amorphous phase of WSi2, without spin; r2SCAN (remark: a learned potential made the glass); mean Bader charge q(Si): -0.10 e; mean Bader charge q(W): 0.20 e
monoclinic P21/c-phase ZrO2 containing Si on 6.25% of the cation sites, with the dopants filling one cation plane and then the adjacent one, normal to the polar phase's c axis, stress-free, Zr30Si2O64 cell; r²SCAN+rVV10 (remark: the monoclinic phase is strongly distorted); mean Bader net atomic charge on silicon: 3.30 e; mean Bader net atomic charge on zirconium: 2.68 e; mean Bader net atomic charge on oxygen: -1.36 e
monoclinic (P21/c) HfO2 with Si on 3.12% of the cation sites and Ti on 3.12% of the cation sites, stress-free, one quasi-random Hf30SiTiO64 cell; r²SCAN+rVV10; mean Bader net atomic charge on silicon: 3.28 e; mean Bader net atomic charge on hafnium: 2.72 e; mean Bader net atomic charge on titanium: 2.35 e; mean Bader net atomic charge on oxygen: -1.36 e
monoclinic (P21/c) ZrO2 with Si on 6.25% of the cation sites and Sn on 6.25% of the cation sites, stress-free, one quasi-random Zr28Si2Sn2O64 cell; r²SCAN+rVV10 (remark: the monoclinic phase is strongly distorted; a more distorted form of the stress-free monoclinic phase is lower); mean Bader net atomic charge on silicon: 3.29 e; mean Bader net atomic charge on zirconium: 2.68 e; mean Bader net atomic charge on tin: 2.61 e; mean Bader net atomic charge on oxygen: -1.36 e
Si-doped monoclinic HfO2 (P21/c) with 6.25% of cation sites substituted, clamped to the polar phase's (001) plane at -2% biaxial strain, in its own lowest orientation, one quasi-random Hf30Si2O64 cell; r²SCAN+rVV10; mean Bader net atomic charge on silicon: 3.29 e; mean Bader net atomic charge on hafnium: 2.71 e; mean Bader net atomic charge on oxygen: -1.38 e
monoclinic (P21/c) Hf0.5Zr0.5O2 with Si on 3.12% of the cation sites, stress-free, one quasi-random Zr16Hf15SiO64 cell; r²SCAN+rVV10; mean Bader net atomic charge on silicon: 3.28 e; mean Bader net atomic charge on hafnium: 2.72 e; mean Bader net atomic charge on zirconium: 2.68 e; mean Bader net atomic charge on oxygen: -1.36 e
P21/c ZrO2 with 6.25% of the cations replaced by Si and 6.25% by Ce, stress-free, one quasi-random Zr28Si2Ce2O64 cell; r²SCAN+rVV10 (remark: the monoclinic phase is strongly distorted); mean Bader net atomic charge on silicon: 3.29 e; mean Bader net atomic charge on zirconium: 2.68 e; mean Bader net atomic charge on cerium: 2.42 e; mean Bader net atomic charge on oxygen: -1.35 e
silicon-doped Hf0.5Zr0.5O2, antipolar orthorhombic phase (Pbca), dopant concentration 6.25% of cation sites, stress-free, one quasi-random Hf15Zr15Si2O64 cell; r²SCAN+rVV10; mean Bader net atomic charge on silicon: 3.27 e; mean Bader net atomic charge on hafnium: 2.73 e; mean Bader net atomic charge on zirconium: 2.69 e; mean Bader net atomic charge on oxygen: -1.37 e
antipolar Pbca phase of HfO2 with 12.5% of the cations replaced by Si, layer by layer, in adjacent cation planes normal to the b axis of the ferroelectric phase, stress-free, Hf28Si4O64 cell; r²SCAN+rVV10; mean Bader net atomic charge on silicon: 3.29 e; mean Bader net atomic charge on hafnium: 2.73 e; mean Bader net atomic charge on oxygen: -1.40 e
polar orthorhombic (Pca2_1) Hf0.5Zr0.5O2, Si on 6.25% of cation sites, uncompensated O vacancies on 3.12% of O sites, stress-free, one quasi-random Hf15Zr15Si2O62 cell; r²SCAN+rVV10 (remark: the polar phase is strongly distorted); mean Bader net atomic charge on silicon: 2.15 e; mean Bader net atomic charge on hafnium: 2.72 e; mean Bader net atomic charge on zirconium: 2.65 e; mean Bader net atomic charge on oxygen: -1.37 e
antipolar orthorhombic (Pbca) Hf0.5Zr0.5O2 with Si on 6.25% of the cation sites, clamped to the polar phase's (001) plane at +3% biaxial strain, in its own lowest orientation, one quasi-random Hf15Zr15Si2O64 cell; r²SCAN+rVV10; mean Bader net atomic charge on silicon: 3.27 e; mean Bader net atomic charge on hafnium: 2.73 e; mean Bader net atomic charge on zirconium: 2.69 e; mean Bader net atomic charge on oxygen: -1.37 e
Si-doped monoclinic HfO2 (P21/c) with 9.38% of cation sites substituted, stress-free, one quasi-random Hf29Si3O64 cell; r²SCAN+rVV10 (remark: the monoclinic phase is strongly distorted); mean Bader net atomic charge on silicon: 3.30 e; mean Bader net atomic charge on hafnium: 2.72 e; mean Bader net atomic charge on oxygen: -1.39 e